Computed values

| crystal | space group | system | functional | mean electron mass [m_e] |
|---|---|---|---|---|
| SnGeSiN4 | Cm | -1% biaxial strain in the (001) plane | PBEsol | 0.30 |